{"formula": "hafnium nickel germanide HfNiGe", "sg": "F-43m, cubic", "case": "(110) facet, 10.2 Å thin film", "xc": "r²SCAN+rVV10", "work function Φ [eV]": 4.24}
{"formula": "intermetallic VRh", "case": "film, in (001) orientation,, approximately 13 Å thick, indexed in the ordered unit cell, with Ru on the outermost Rh sites", "xc": "PBEsol", "work function Φ [eV]": 4.86}
{"formula": "intermetallic PtCuAl", "case": "film, in (110) orientation,, with a thickness of about 8 Å", "xc": "HISS", "work function Φ [eV]": 4.46}
{"formula": "intermetallic NbPtCu", "case": "film, in (11-20) orientation,, thickness ≈ 9 Å, Ni substituted for the outermost Cu", "xc": "r²SCAN", "work function Φ [eV]": 4.66}
{"formula": "intermetallic Zr4Ag", "sg": "I4/m, tetragonal", "case": "(101) facet, 10.7 Å thin film", "xc": "PBEsol", "work function Φ [eV]": 3.45}
{"formula": "LaAg2Sn2", "sg": "I4/mmm", "case": "(100) surface, 6.8 Å film", "xc": "HSE06", "work function Φ [eV]": 3.81}
{"formula": "SrPd2Si2", "sg": "I4/mmm", "case": "(100) surface, 10.7 Å film", "xc": "r²SCAN+SOC", "work function Φ [eV]": 3.76}
{"formula": "palladium telluride Pd2Te3", "sg": "R-3, rhombohedral", "case": "(11-20) facet, 10.6 Å thin film", "xc": "PBEsol", "work function Φ [eV]": 4.89}